DFT results

SiMe2(NMe2)2 adsorbed on amorphous SiO2 with 4.1 Si-CH3 per nm² (intact molecule, surface coverage 0.69 nm^-2) was studied in ωB97M-V//r2SCAN+rVV10 (remark: not checked against measurements; one small patch, and a learned potential made the glass), where its adsorption energy, defined as E(adsorbate/surface) − E(surface) − E(free adsorbate) equals -0.72 eV.
Within RPBE//rev-vdW-DF2, adsorbed HCOOH on Ru(0001) with preadsorbed O at 11.8 atoms/nm² (cell cross-section 1.02 nm^2) (remark: the same calculation in rev-vdW-DF2 missed its lab check on clean surfaces) is found to have an energy of adsorption (negative = exothermic) of 0.14 eV and a ΔΔE_ads vs. clean surface (positive = weaker binding) of 0.32 eV.
Within RPBE//rev-vdW-DF2, atomic Cl adsorbed on Co/Si-terminated CoSi(100) precovered with 20.5 Co per nm² (1.17 nm² cell) (remark: the same calculation in rev-vdW-DF2 missed its lab check on clean surfaces) is found to have an energy of adsorption (negative = exothermic) of -3.42 eV and a ΔΔE_ads vs. clean surface (positive = weaker binding) of -0.41 eV.
SiH3N(C(CH3)(NCH(CH3)2))(CH(CH3)2) adsorbed on Si-terminated NiSi2(111) was studied in optB88-vdW//rev-vdW-DF2 (remark: the same calculation in rev-vdW-DF2 missed its lab check), where its energy of adsorption (negative = exothermic) equals -0.85 eV and its E$_{form}$ using CH$_{4}$, NH$_{3}$, SiH$_{4}$ and H$_{2}$ gases as references equals 5.52 eV.
O adatom on clean m-HfO$_{2}$(001) (adsorbate surface density 0.95 × 10¹⁸ m⁻²) was studied in rev-vdW-DF2//r2SCAN+rVV10 (remark: not checked against measurements; the surface is metastable, as it has a lower form), where its adsorption energy, defined as E(adsorbate/surface) − E(surface) − E(free adsorbate) equals -3.22 eV and its ΔE$_{ads}$ relative to ½ O$_{2}$(g) equals -0.14 eV.
HfF$_{4}$ on Co(0001)-(1×1)-H with H in fcc hollow sites (intact molecule, surface coverage 1.19 nm^-2) was studied in rev-vdW-DF2 (remark: not checked against measurements), where its adsorption energy, defined as E(adsorbate/surface) − E(surface) − E(free adsorbate) equals -0.28 eV.
N$_{2}$ on H-terminated Si(111), all top-layer Si dangling bonds capped by H (intact molecule, surface coverage 0.87 nm^-2) was studied in RPBE-D3//r2SCAN+rVV10 (remark: not checked against measurements), where its adsorption energy, defined as E(adsorbate/surface) − E(surface) − E(free adsorbate) equals -0.08 eV.
Rh(acac)3 adsorbed on the clean Cu(111) surface (intact molecule, surface coverage 0.67 nm^-2) was studied in r2SCAN+rVV10 (remark: this method missed its lab check), where its adsorption energy, defined as E(adsorbate/surface) − E(surface) − E(free adsorbate) equals -0.95 eV.
Within ωB97M-V//r2SCAN+rVV10, ZnMe2 adsorbed on bare α-Al2O3(0001) (intact molecule, surface coverage 0.73 nm^-2) (remark: not checked against measurements; at best metastable, as a reacted form is lower in r2SCAN+rVV10) is found to have an adsorption energy, defined as E(adsorbate/surface) − E(surface) − E(free adsorbate) of -0.78 eV.
Within rev-vdW-DF2, Hf(OiPr)4 adsorbed on bare β-Mo2N(001) (intact molecule, surface coverage 0.69 nm^-2) (remark: the same calculation in r2SCAN+rVV10 missed its lab check; counts from the monomer, though the vapour can be largely dimers; the surface is metastable, as it has a lower form) is found to have an adsorption energy, defined as E(adsorbate/surface) − E(surface) − E(free adsorbate) of -4.09 eV.
Within r2SCAN+rVV10, HfCp2Me2 adsorbed on β-Si3N4(0001) with 6.0 NH2 and 6.0 NH per nm² (intact molecule, surface coverage 0.67 nm^-2) (remark: not checked against measurements) is found to have an adsorption energy, defined as E(adsorbate/surface) − E(surface) − E(free adsorbate) of -0.69 eV.
CO on θ-TaN(0001) carrying a complete NH overlayer in the lattice sites of the next N layer (intact molecule, surface coverage 1.12 nm^-2) was studied in rev-vdW-DF2 (remark: not checked against measurements; an idealized termination; a bond of the surface opens), where its adsorption energy, defined as E(adsorbate/surface) − E(surface) − E(free adsorbate) equals -0.69 eV.
Within rev-vdW-DF2, the Zn(C$_{2}$H$_{5}$)(acac) adsorbate on Ni(111) (acac: acetylacetonate) (remark: this method missed its lab check; some starts fell apart, so it may be short-lived) is found to have an energy of adsorption (negative = exothermic) of -1.96 eV and a ΔE$_{form}$ (ref. Zn(s), CH$_{4}$(g), H$_{2}$O(g), H$_{2}$(g)) of 5.00 eV.
atomic O adsorbed on fluorinated anatase TiO2(101), with 5.2 terminal F and 5.2 bridging F per nm² (adsorbate surface density 0.86 × 10¹⁸ m⁻²) was studied in HSE06-D3//r2SCAN+rVV10 (remark: not checked against measurements), where its adsorption energy, defined as E(adsorbate/surface) − E(surface) − E(free adsorbate) equals -1.27 eV and its ΔE$_{ads}$ relative to ½ O$_{2}$(g) equals 1.44 eV.
Within r2SCAN+rVV10, N2 adsorbed on bare NiSi(010), in the setting Pnma, whose b is the shortest axis (coverage 0.89 per nm², intact) (remark: not checked against measurements; the thin slab distorts; the surface is metastable, as it has a lower form) is found to have an adsorption energy, defined as E(adsorbate/surface) − E(surface) − E(free adsorbate) of -0.55 eV.
H$_{2}$ adsorbed on a bare amorphous InGaZnO$_{4}$ slab (intact molecule, surface coverage 0.86 nm^-2) was studied in rev-vdW-DF2//r2SCAN+rVV10 (remark: not checked against measurements; one small patch, and a learned potential made the glass), where its adsorption energy, defined as E(adsorbate/surface) − E(surface) − E(free adsorbate) equals -0.15 eV.
Within rev-vdW-DF2//r2SCAN+rVV10, COS adsorbed on the hydroxylated monoclinic ZrO$_{2}$ ($\bar{1}$11) surface (4.5 bridging OH/nm²) (intact molecule, surface coverage 0.75 nm^-2) (remark: not checked against measurements; a bond of the surface opens) is found to have an adsorption energy, defined as E(adsorbate/surface) − E(surface) − E(free adsorbate) of -0.89 eV.
Within RPBE//rev-vdW-DF2, CH3C(CH2)CH3 adsorbed on Si-terminated Mo3Si(110) (remark: the same calculation in rev-vdW-DF2 missed its lab check) is found to have an energy of adsorption (negative = exothermic) of 0.22 eV and a ΔE$_{form}$ (ref. CH$_{4}$(g) and H$_{2}$(g)) of 3.89 eV.
CH$_{3}$CHCH$_{2}$ adsorbate on the silicon-terminated (111) face of TiSi$_{2}$ in the C54 structure was studied in RPBE//rev-vdW-DF2 (remark: the same calculation in rev-vdW-DF2 missed its lab check), where its energy of adsorption (negative = exothermic) equals 0.10 eV and its ΔE$_{form}$ (ref. CH$_{4}$(g) and H$_{2}$(g)) equals 3.14 eV.
Within r2SCAN+rVV10, SF$_{6}$ adsorbed at the bare (10$\bar{1}$0) facet of GaN (intact molecule, surface coverage 1.01 nm^-2) (remark: not checked against measurements; at best metastable, as a reacted form is lower in r2SCAN+rVV10) is found to have an adsorption energy, defined as E(adsorbate/surface) − E(surface) − E(free adsorbate) of -0.35 eV.
Within ωB97M-V//r2SCAN+rVV10, MeSH adsorbed on bare Ge(100), with buckled dimers (p(2×2)) (coverage 0.78 per nm², intact) (remark: the same calculation in r2SCAN+rVV10 missed its lab check) is found to have an adsorption energy, defined as E(adsorbate/surface) − E(surface) − E(free adsorbate) of -1.09 eV.
Within rev-vdW-DF2, octafluorocyclobutane adsorbed on Mo(110), with half a layer of O in threefold hollows (2×1) (coverage 0.89 per nm², intact) (remark: not checked against measurements) is found to have an adsorption energy, defined as E(adsorbate/surface) − E(surface) − E(free adsorbate) of -0.33 eV.
Within r2SCAN+rVV10, adsorbed H$_{2}$Se on bare W(110) (intact molecule, surface coverage 0.88 nm^-2) (remark: this method missed its lab check; at best metastable, as a reacted form is lower in r2SCAN+rVV10) is found to have an adsorption energy, defined as E(adsorbate/surface) − E(surface) − E(free adsorbate) of -1.22 eV.
adsorbed SiH$_{4}$ on Ir(111) with preadsorbed F at 7.8 atoms/nm² (cell cross-section 1.03 nm^2) was studied in RPBE//rev-vdW-DF2 (remark: the same calculation in rev-vdW-DF2 missed its lab check on clean surfaces; an adsorbed state may be short-lived; only a state on top of the layer, and a chemisorbed one may have been missed; it may split as it lands), where its energy of adsorption (negative = exothermic) equals 0.05 eV.